{"compound": "PtNi₅", "space_group": "No. 187", "system": "+1.5% (0001) biaxial strain, out-of-plane dimension fixed", "method": "DFT (LDA)", "net magnetic moment μ [μB per atom]": 0.6}